[DFT-r2SCAN] Ba3 I2 O5 W1 (space group Cmcm, no. 63): 5p-projected electron count per Ba site in the occupied bands = 5.9, mean energy of the filled barium 5p states measured from the valence band edge = -10.96 eV, 5d-projected electron count per W site in the occupied bands = 3.2, mean energy of the filled tungsten 5d states measured from the valence band edge = -3.92 eV, 2p-projected electron count per O site in the occupied bands = 5.1, mean energy of the filled oxygen 2p states measured from the valence band edge = -2.16 eV
[DFT-r2SCAN] B1 Cl1 N2 Sr2 (space group Pnma, no. 62): abs(C_Q) for Cl = 3.35 MHz, highest-frequency Cl NQR line = 1.82 MHz
[DFT-r2SCAN] C6 Hf1 Ta5 (space group C2/m, no. 12): average volume of hafnium atoms by Bader partitioning = 10.4 Å^3, average volume of tantalum atoms by Bader partitioning = 10.8 Å^3, average volume of carbon atoms by Bader partitioning = 11.8 Å^3
[DFT-r2SCAN] Cu1 Zn11 Zr1 (space group C2/m, no. 12): absorption cross section per unit volume of a small sphere in water from 400 to 700 nm = 10 μm²/μm³, absorption cross section per unit volume of a small sphere in water from 700 to 1350 nm = 4.7 μm²/μm³
[DFT-HSE06] Cs2 Se2 (space group Pbam, no. 55): calculated bandgap = 2.27 eV
[r²SCAN+rVV10] Si1 Te4 Y5 (space group I4/m, no. 87): electronic density of states N(E_F) with SO coupling = 0.48 per eV per atom
[r²SCAN+rVV10] As2 Bi3 La6 Te1 (space group C2/m, no. 12): G = 35.0 GPa, modulus of elasticity = 88.0 GPa, Poisson's ratio σ = 0.26, calculated density = 7.19 g/cm3, B = 60.4 GPa, universal anisotropy index A^U = 1.4
[r²SCAN+rVV10] Sr5In2Bi6 (space group Pbam): E_f = -0.86 eV atom⁻¹
[r²SCAN+U+rVV10] F4 H8 N2 O1 V1 (space group Pna2₁, no. 33): net magnetization = 0.06 μ_B/atom
[r²SCAN+rVV10] Cl6 Cu1 Rb1 Sb1 (space group P1, no. 1), 121Sb Mössbauer spectrum: δ_IS (Sb, rel. to InSb) = -8.22 mm/s, Sb quadrupole interaction eQV_zz = 6.44 mm/s, zz component of the Sb electric-field-gradient tensor in its principal axis system = -14.7 ×10²¹ V/m², electric field gradient asymmetry η at the antimony nucleus = 0.57
[DFT-r2SCAN] Ga2 Mg1 Pd8 (space group C2/m, no. 12): imaginary part of the dielectric constant due to interband transitions at 3 eV = 10, imaginary part of the dielectric constant due to interband transitions at 5 eV = 5.6
[r²SCAN+rVV10] C20H10Cl2N2O2 (space group P-1): zz component of the O electric-field-gradient tensor in its principal axis system = -15.3 ×10²¹ V/m², electric field gradient asymmetry η at the oxygen nucleus = 0.24, abs(C_Q) for O = 9.50 MHz, highest-frequency O NQR line = 2.82 MHz, zz component of the N electric-field-gradient tensor in its principal axis system = -6.69 ×10²¹ V/m², electric field gradient asymmetry η at the nitrogen nucleus = 0.34
[DFT-HSE06] Mo1 O8 W2 Y1 (space group P2/c, no. 13): magnitude of the largest Mo magnetic moment within atomic spheres = 1.66 Bohr magnetons, magnitude of the largest W magnetic moment within atomic spheres = 0.39 Bohr magnetons
[r²SCAN+rVV10] La4 S1 Si1 Te2 (space group P2/m, no. 10): DOS(E_F) = 0.42 per eV per atom
[DFT-r2SCAN] Ta9NbO25 (space group I-4): single-crystal elastic constant C11 = 302 GPa, single-crystal elastic constant C12 = 95.2 GPa, single-crystal elastic constant C13 = 124 GPa, single-crystal elastic constant C33 = 368 GPa, single-crystal elastic constant C44 = 51.9 GPa, single-crystal elastic constant C66 = 106 GPa
[r²SCAN+U] Cr1 O5 Sr3 (space group I4/mcm, no. 140): m_e* (∥ ab) = 5.0 m_0, electron effective mass along the c axis = 1.5 m_0
[r²SCAN+rVV10] Ag2 Br5 K1 Na2 (space group C2/m, no. 12): electron density-of-states effective mass = 0.31 m_0, CB effective density of states at 300 K = 4.4e+18 cm⁻³, CB1–CB2 separation = 1.81 eV, effective mass (holes) = 1.8 m_0, hole DOS effective mass = 5.5 m_0, effective density of states at the valence band edge at 300 K = 3.2e+20 cm⁻³
[DFT-r2SCAN] Li3 Np1 S4 (space group P2/c, no. 13): shortest Np–S distance = 2.53 Å, shortest Li–S distance = 2.59 Å
[DFT-r2SCAN] Mg2PdPt6 (space group P42/mnm): average Bader charge of Mg = 1.65 e, average Bader charge of Pd = -0.32 e, average Bader charge of Pt = -0.50 e
[DFT-r2SCAN] T2-Nb₅SiB₂ (remark: metallic, and in good metals electrons carry most of the heat): B/G ratio = 1.44, longitudinal wave velocity = 7.62 km s⁻¹, shear wave velocity = 4.58 km s⁻¹, v_m = 5.06 km s⁻¹, Debye temperature θ_D = 622 K, glass limit of κ_lat = 1.6 W/m·K
[DFT-r2SCAN] Co1 Si3 Zr3 (space group C2/m, no. 12): average Bader charge of Zr = 1.40 e, average Bader charge of Co = -0.75 e, average Bader charge of Si = -1.16 e
[DFT-r2SCAN] Ge4 Ir3 La2 Zn1 (space group P-4m2, no. 115): absorption cross section per unit volume of a small sphere in water from 400 to 700 nm = 21 μm²/μm³, absorption cross section per unit volume of a small sphere in water from 700 to 1350 nm = 6.1 μm²/μm³
[DFT-r2SCAN] Mg2MnAu8 (space group C2/m): average Bader charge of Mg = 1.64 e, average Bader charge of Mn = 1.08 e, average Bader charge of Au = -0.54 e
[DFT-r2SCAN] Ca2 H5 Rh1 (space group I4mm, no. 107): average volume of calcium atoms by Bader partitioning = 13.7 Å^3, average volume of rhodium atoms by Bader partitioning = 23.2 Å^3, average volume of hydrogen atoms by Bader partitioning = 8.5 Å^3